First-principles data

## Y3Ta3OsIr4PtSb6 (space group Pmm2, no. 25)
r2SCAN results
shear modulus μ: 67 GPa
Young's modulus: 175 GPa

## Mn6WO12 (space group R-3, no. 148)
r2SCAN results
shear modulus μ: 86 GPa
Young's modulus: 222 GPa

## Sr4Ta3VO12 (space group Im-3m, no. 229)
r2SCAN results
shear modulus μ: 99 GPa
Young's modulus: 250 GPa

## NiPtRh2O6 (space group R3, no. 146)
r²SCAN+U results
shear modulus μ: 99 GPa
Young's modulus: 261 GPa

## chalcopyrite BeGeAs2
r²SCAN+rVV10 results
shear modulus μ: 59 GPa
Young's modulus: 141 GPa

## Cu2CdSnTe3S (space group Cm, no. 8)
r²SCAN+rVV10 results
shear modulus μ: 21 GPa
Young's modulus: 56 GPa

## baddeleyite-type TiO2 (space group P21/c)
r2SCAN results
shear modulus μ: 99 GPa
Young's modulus: 251 GPa
measured: TiO2 (rutile, P42/mnm): shear modulus = 109.48 GPa (single crystal, 298 K, Hill average from single-crystal constants, Brillouin scattering); TiO2 (tetragonal): Young's modulus = 283 GPa

## half-Heusler TaCoSn (space group F-43m, no. 216)
r2SCAN results
shear modulus μ: 96 GPa
Young's modulus: 243 GPa

## Mo3Tc2Si3 (space group Fmmm, no. 69)
r2SCAN results
shear modulus μ: 111 GPa
Young's modulus: 292 GPa

## CaV4O11 (space group C2/m, no. 12)
r2SCAN results
shear modulus μ: 23 GPa
Young's modulus: 56 GPa

## ErHg2In (space group Fm-3m, no. 225)
r2SCAN results
shear modulus μ: 19.4 GPa
Young's modulus: 53.3 GPa

## Hg2Ni3TeO8 (space group R-3m, no. 166)
r²SCAN+U results
shear modulus μ: 34 GPa
Young's modulus: 93 GPa

## magnesite (MgCO3) (space group R-3c)
r²SCAN+rVV10 results
shear modulus μ: 74 GPa
Young's modulus: 185 GPa
measured: shear modulus = 68 GPa (magnesite, single crystal, 298 K, isotropic average), Young's modulus = 169.7 GPa (magnesite)

## Sr11GaBi6Sb3 (space group Iba2, no. 45)
r²SCAN+rVV10 results
shear modulus μ: 22 GPa
Young's modulus: 55 GPa

## VB2O5 (space group C2)
r²SCAN+U results
shear modulus μ: 44.9 GPa
Young's modulus: 114 GPa

## ordered Ba2.5Sr0.5TeO6 (space group I41/a, no. 88)
r²SCAN+rVV10 results
shear modulus μ: 43 GPa
Young's modulus: 113 GPa